Calculated properties

1. Pb6CdSTe6 (R3m): LDA computed E_gap 0.46 eV
2. tin silicide Sn3Si5 (#215): PET-OMat-S (machine-learned potential) (remark: without LO-TO splitting) highest phonon wavenumber at q = 0 (without LO–TO splitting) 410 cm⁻¹
3. CGeSi (#44), uniaxially strained by +3% along [100]: r²SCAN min. optical phonon freq. at Γ (imag. as negative) 137.1 cm⁻¹
4. Ta2Nb3W intermetallic (#166): PBEsol B0 211 GPa
5. InGaNAs (R3m), -3% biaxial strain in the (0001) plane, other dimensions held: MACE-MPA-0 (machine-learned potential) (remark: without LO-TO splitting) highest phonon wavenumber at q = 0 (without LO–TO splitting) 486 cm⁻¹
6. CdNbIr2 (P4/mmm): BEEF-vdW c13 137.3 GPa, c33 228.7 GPa, c44 79.81 GPa, Poisson's ratio (Voigt–Reuss–Hill average) 0.326, longitudinal sound velocity vl (polycrystalline) 4.141 km/s, speed of sound (shear waves, polycrystal) 2.104 km/s
7. Cu2La2PSb (#187): r²SCAN c-axis resistivity–mean free path product 31.09 10⁻¹⁶ Ω m²
8. C2N2Nb3V (#25): HSE12+SOC density of states N(E) averaged over approximately EF ± 0.2 eV 0.347 states/eV per atom
9. ZrAgGa2 intermetallic (#123), biaxially strained by +3% in the (001) plane: r²SCAN (remark: without LO-TO splitting) highest phonon wavenumber at q = 0 (without LO–TO splitting) 210 cm⁻¹
10. ZrTiSnS6 (P3m1), on the lattice of ZrTiSnSe6: rVV10 min. optical phonon freq. at Γ (imag. as negative) -132.5 cm⁻¹
11. molybdenum zirconium niobium nitride MoZr3Nb2N6 (#187): PBEsol c33 571.3 GPa, c44 138.5 GPa, Poisson's ratio (Voigt–Reuss–Hill average) 0.275, longitudinal sound velocity vl (polycrystalline) 7.971 km/s, speed of sound (shear waves, polycrystal) 4.444 km/s, Debye temperature ΘD from the average sound velocity 663.8 K
12. TaRuNi4 intermetallic (#216): PBEsol+DMFT largest persistent d-electron local moment in the paramagnet 0.273 Bohr magnetons, highest instantaneous on-site magnetic moment of the d electrons 1.532 Bohr magnetons, mass enhancement m*/m 1.576